{"compound": "TiSi₂", "space_group": "Fddd, #70", "system": "suspended (111)-oriented film, 0.87 nm in thickness,, with a the shortest axis and c the longest, 14 atomic layers, both faces Si-terminated and cut 0.28 Å above the next Si layer, with 4.4 O atoms/nm² adsorbed in an ordered layer on the top face", "method": "PBEsol on rescaled r2SCAN geometries", "remark": "not checked against measurements; partly reconstructed from the ideal cut; for the clean film: partly reconstructed from the ideal cut", "surface binding energy per adsorbed O atom with respect to ½ O₂ (negative if favourable, not ZPE-corrected) [eV]": -3.86}
{"compound": "NbAs", "space_group": "I4₁md, #109", "system": "suspended (112)-oriented film, 0.68 nm in thickness,, 6 atomic layers, unlike faces with the top one Nb-terminated, with 3.2 O atoms/nm² adsorbed in an ordered layer on the top face", "method": "RPBE on rescaled r2SCAN geometries", "remark": "not checked against measurements", "surface binding energy per adsorbed O atom with respect to ½ O₂ (negative if favourable, not ZPE-corrected) [eV]": -3.92}
{"compound": "Au", "space_group": "Fm3̄m, #225", "system": "suspended (111)-oriented film, 1.19 nm in thickness,, 5 atomic layers, with 6.8 O atoms/nm² adsorbed in an ordered layer on the top face", "method": "RPBE on rescaled r2SCAN geometries", "remark": "not checked against measurements; partly reconstructed from the ideal cut", "surface binding energy per adsorbed O atom with respect to ½ O₂ (negative if favourable, not ZPE-corrected) [eV]": 0.45}